With optB86b-vdW+U, we obtain for K₄MgNi₃F₁₂ in No. 229 (remark: not the ground state; doubtful: it includes the strain energy of another functional's geometry) a KNiF₃–KMgF₃ mixing energy (Pm3̄m endmembers as reference) of -2.095 meV/atom.